Simulation summary

r2SCAN predicts that In4Al2Sb3As3 (P-4m2) (-1.2% isotropic strain within the (001) plane) (remark: doubtful) has an extinction coefficient k at 589 nm of 0.736.
r2SCAN+D3(BJ) predicts that TiZr3S4Se4 (P3m1) has a ρ of 4.570 g/cm^3, an average nearest-neighbor distance of 2.537 Å, an a of 7.337 Å, a c-axis lattice parameter of 5.968 Å and a mean distance d_avg of the 6 nearest atoms from the Ti site of 2.519 Å.
HSE06 gives InGa4As5 (Cm) a theoretical smallest valence-to-conduction band gap at the same k-point of 1.063 eV. When Ga0.8In0.2As (alloy, F-43m) is measured, the band gap is 1.13 eV (film, 300 K, direct, epitaxial single crystal on (100) GaAs, n = 1e17 to 1e18 cm-3, electroreflectance).
r2SCAN gives Hf5C4O (R-3m) (-1% uniaxial deformation along [11-20]) a c-axis lattice parameter of 40.02 Å, a ρ of 12.87 g/cm^3, an average nearest-neighbor distance of 2.263 Å, a shortest Hf–X distance (X in the first shell) of 2.207 Å, a maximum distance from Hf to its first-shell neighbors of 2.387 Å and an average transverse strain of 0.208 %.